Task: estimate the ωB97M-V//r2SCAN+rVV10 result for the etch step (*O)2Si(OH)2 + H2O(g) + H2O(g) → (*O)Si(OH)3 + *OH + H2O(g) (H2O breaking the Si-O back bond, with a second H2O as the proton's relay) on a-SiO2 with 4.1 OH/nm² (at a site where one Si atom starts bonded to O at 1.60, O at 1.63, O at 1.64, O at 1.64 Å, 1.45 nm² cell) (remark: r2SCAN+rVV10 missed its lab check on barriers; a higher saddle may lie on the way; one patch of a glass that a learned potential made; one site of one small amorphous model; the surface is metastable, as it has a lower form).
Answer: reverse barrier (from the adsorbed products) 0.85 eV

Task: estimate the DD-PBE0 + transition-state theory with r2SCAN prefactors result for an O vacancy in amorphous In-Zn oxide (In:Zn = 1:2) (mean over sites) (remark: a learned potential made the glass; not checked against measurements).
Answer: log10 of the lowest-barrier hop's rate per second (charge +2, the vacancy moves, at 100 °C) 6.0, log10 of the lowest-barrier hop's rate per second (charge +2, the vacancy moves, at 250 °C) 8.0 and log10 of the lowest-barrier hop's rate per second (charge +2, the vacancy moves, at 400 °C) 9.2

Q: What does ωB97X-D3(BJ) give for the reactant complex of the gas-phase protolysis MoO2(acac)2 + N2H4 → MoO2(NH2NH)(acac) + Hacac (singlet; Hacac: acetylacetone (enol), acac: acetylacetonate)?
A: The entropy at 298 K and 1 bar relative to the separated reactants is -155.1 J/(mol K) and the total Hirshfeld charge on the first reactant's atoms is 0.04 e.

Q: What does DFT (PBEsol) give for Mo diffusion along the Rh(111)/O-terminated α-quartz SiO2(0001) coincidence interface (matched at 13:4 surface cells, rotated by 13.9°, SiO2 strained by -1.5% and -1.5%) (remark: the same calculation in r2SCAN missed its lab check; an idealized interface; metastable, as the host can rebuild around the defect; not relaxed in its magnetic state)?
A: The energy of the Mo interstitial or interstitialcy above the most stable state of Mo there is 1.27 eV.

Task: estimate the RPBE on rescaled r2SCAN geometries result for a free-standing 0.87 nm diameter [010] nanowire of orthorhombic PdSi in Pnma (14 atoms per repeat, as Pd7Si7) (remark: not checked against measurements).
Answer: excess energy over the bulk crystal (0 K) 0.595 eV/atom and excess energy per nominal surface area (0 K) 1.38 J/m²

Task: estimate the LAK on r2SCAN geometries result for a Ga atom (bonded to 4 O at 1.80 to 1.85 Å) in amorphous Ga-Zn mixed oxide with a molar Ga-to-Zn ratio of 1:2 (defect-free, quenched sample 7) (remark: such values missed their lab check; a learned potential made the glass).
Answer: quadrupole coupling C_Q of ⁷¹Ga 17.3 MHz

Q: What does PW6B95-D3(BJ)//ωB97X-D3(BJ) give for the gas-phase protolysis Ni(CH2CHCH2)Cp + (CH3)3CNH2 → Ni((CH3)3CNH)Cp + CH3CHCH2 (remark: the same calculation in ωB97M-V missed its lab check on activation energies)?
A: The activation enthalpy at 298 K (from separated reactants, triplet path) is 88.5 kJ/mol.

Task: estimate the PBEsol on HSE06 geometries result for the C-F pair (C(Si)–F(C)) in 4H-SiC (4H polytype, charge +2, spin 1/2, on the hexagonal site of Si and the quasi-cubic site of C, about Cs symmetry, nucleus: F with 2 Si at 1.89 Å, part of the defect, 2.7 Å from the atom with the most spin).
Answer: net spin on the atom (in its Voronoi cell) 0.034 electrons

Task: estimate the r2SCAN on r2SCAN+rVV10 geometries result for intact adsorbed HNMe2 on bare GaAs(110) surface (coverage 0.74 per nm²).
Answer: shift of the vacuum level by the adsorbate (relative to the adsorbate-free surface) -0.70 eV

Task: estimate the HSE06 hybrid DFT result for V_O + H near the interface of a-HfO2 on a-Al2O3 (0.9 Å into the amorphous HfO2 from interface 1) (remark: one site in one model; the passivant doesn't stay bonded at the defect).
Answer: net spin moment (charge state +3) 0.00 μB, length of the H atom's shortest bond, to O (charge state +3) 0.977 Å and intrinsic atomic orbital (IAO) charge of the H atom (charge state +3) 0.39 e

Q: What does PBEsol on HSE06 geometries give for Au on Si's site next to interstitial Li in diamond cubic Si in Fd-3m (charge -1, spin 1/2, about C1 symmetry, nucleus: Si with 4 Si at 2.36 to 2.37 Å, 5.85 Å from the atom with the most spin) (remark: the isotropic part lacks core polarization)?
A: The isotropic ²⁹Si hyperfine coupling a is -19.0 MHz and the axial ²⁹Si hyperfine coupling b (A∥ = a + 2b) is -3.32 MHz.

Q: What does LAK on r2SCAN geometries give for a Zn atom (bonded to 4 O; 2.32 Å from the defect) at interstitial H (charge +1; as a hydroxyl; nearest metals Ga at 2.2 Å, Zn at 2.3 Å, Zn at 2.3 Å, Zn at 2.7 Å and Zn at 2.8 Å) in amorphous indium gallium zinc oxide with an atomic ratio of In:Ga:Zn = 1:3:6 (remark: such values missed their lab check; a learned potential made the glass; includes a lasting rearrangement of the glass)?
A: The quadrupole coupling C_Q of ⁶⁷Zn is -14.1 MHz.

Q: What does HSE06 hybrid DFT give for a near-interface V_O–F defect in the m-HfO2(001)/a-SiO2 stack (0.2 Å into the monoclinic HfO2 from interface 1) (remark: one site in one model; the defect moves or rebonds away from this site; includes a wider rearrangement of the stack; its depth differs with its charge; this method missed its lab check)?
A: The transition level above valence band of monoclinic HfO2 (+1/-1) is 4.40 eV.

Q: What does RPBE//rev-vdW-DF2 give for the dissociation of adsorbed Pt(CH2CHCH2)2 into adsorbed Pt(CH2CHCH2)(CH2CCH2) and H on Pt(111)?
A: The activation barrier from the adsorbed reactant is 0.79 eV and the energy of the transition state relative to the gas-phase reactant is -0.41 eV.

Q: What does r2SCAN+rVV10 give for the reaction Si-H + NH3 → Si-NH2 + H2 of one molecule with one Si-H bond in silicon-rich hydrogenated amorphous silicon nitride (SiN:H) with 13% H (modelled as Si52N56H16) (at one 1.48 Å bond picked for a low transition state, with the attacked Si bonded to 1 H and 3 N, and the leaving H to 1 Si, with the molecule beside it, before it reacts) (remark: the glass is a bond-switching model; other bonds change too)?
A: The Bader charge of the attacked Si is 2.99 e, the Bader charge of the leaving H is -0.68 e, the Bader charge of the molecule's N is -1.33 e and the Bader charge of the transferred H is 0.43 e.

Q: What does HSE06 hybrid DFT give for a near-interface H_i at the GaAs(001)/pseudomorphic In0.5Ga0.5P interface (5.3 Å into the In0.5Ga0.5P from interface 1, bonded to 1 P at charge +1, bonded to 1 Ga at charge -1) (remark: one site in one model; a metastable level; its depth differs with its charge; this method missed its lab check)?
A: The transition level above valence band of In0.5Ga0.5P (0/-1) is 0.85 eV and the transition level below conduction band of In0.5Ga0.5P (0/-1) is 0.90 eV.